Calculated properties

At the PBEsol level, Au_Zr^0 in Au6ZrMg (C2/m, #12) (32-atom supercell, referenced to the pure elements) shows an E_f of 2.29 eV.

At the HSE06 level, V_Ge^0 (site 2 of 2) in Ga2Zn3Ge3N8 (P-4, #81) (32-atom supercell, referenced to the pure elements) (remark: doubtful: it includes the strain energy of another functional's geometry) shows an E_f of 8.19 eV.

According to optB88-vdW, a neutral Sn vacancy (next to 5 S and 1 Se) in a sheet of Sn2PtS5Se (27-atom cell, from the pure elements) (remark: doubtful: it includes the strain energy of another functional's geometry) has an E_f of 3.40 eV.

At the vdW-DF3-opt2 level, As_i^0 in ZrHf3Sb2As2 (P3m1, #156) (32-atom supercell, referenced to the pure elements) (remark: doubtful: it includes the strain energy of another functional's geometry) shows an E_f of 2.78 eV.

At the SevenNet-0 (machine-learned potential) level, As_Ga^0 (site 4 of 4) in Ga8PAs7 (Cmm2, #35) (32-atom supercell, referenced to the pure elements) shows an E_f of 1.25 eV.

According to rVV10, Li_i^0 in LaHCl2 (P6_3/mmc, #194) (32-atom supercell, referenced to the pure elements) has an E_f of 0.24 eV.

At the AM05 level, V_Mg^0 in Bi2Mg2NaK (P4mm, #99) (24-atom supercell, referenced to the pure elements) (remark: doubtful: it includes the strain energy of another functional's geometry) shows an E_f of 1.88 eV.

According to PET-OMat-S (machine-learned potential), V_Co^0 (next to 4 B, 4 Co and 7 Fe) in Co3Fe5B4 (Cm, #8) (36-atom supercell, referenced to the pure elements) has an E_f of 1.83 eV.

At the PBEsol level, V_Te^0 in Rb3FrTe2 (P-4m2, #115) (24-atom supercell, referenced to the pure elements) shows an E_f of 3.36 eV.

According to r2SCAN, a neutral Ti vacancy (site 2 of 3) in Ti4Ni2P3 (Amm2) (36-atom cell, from the pure elements) has an E_f of 2.07 eV.

At the r2SCAN level, Al_In^0 (site 7 of 7) in AlIn7P6As2 (R3m, #160) (48-atom supercell, referenced to the pure elements) shows an E_f of -0.66 eV.

According to MACE-MPA-0 (machine-learned potential), La_i^0 in Al8Mn4La (I4/mmm, #139) (26-atom supercell, referenced to the pure elements) (remark: not the ground state; doubtful) has an E_f of 5.61 eV.

According to PET-OMAD-S (machine-learned potential), a neutral Ca vacancy in BaCaZn2Ge2 (P-3m1) (24-atom cell, from the pure elements) has an E_f of 3.13 eV.

According to PBEsol, V_As^0 in GaIn3N2As2 (Amm2, #38) (32-atom supercell, referenced to the pure elements) has an E_f of 0.12 eV.

At the r2SCAN+SOC level, V_Hf^0 in RhMoZrHf (P4mm, #99) (32-atom supercell, referenced to the pure elements) (remark: doubtful: it includes the strain energy of another functional's geometry) shows an E_f of 4.45 eV.

According to PET-OMat-S (machine-learned potential), a neutral S vacancy in a sheet of GeS (32-atom cell, Ge-rich) has an E_f of 1.84 eV.